DD-PBE0 on HSE06 geometries gives a magnesium-on-aluminum substitution neighboring an yttrium-on-aluminum substitution (Mg_{Al}–Y_{Al}) in aluminium nitride (AlN) (charge +1, spin 1, about C1 symmetry, nucleus: Al with 4 N at 1.86 to 1.90 Å, 3.66 Å from the atom with the most spin) a ²⁷Al quadrupolar coupling constant of 4.85 MHz and a Voronoi spin population of the atom of -0.004 electrons. DD-PBE0 on HSE06 geometries gives Ga on Al's site next to Ga on Al's site in α-Al2O3 (R-3c) (charge +1, spin 1/2, about C1 symmetry, nucleus: Al with 6 O at 1.84 to 1.96 Å, 1.91 Å from the atom with the most spin) a ²⁷Al quadrupolar coupling constant of -2.75 MHz and a Voronoi spin population of the atom of -0.005 electrons.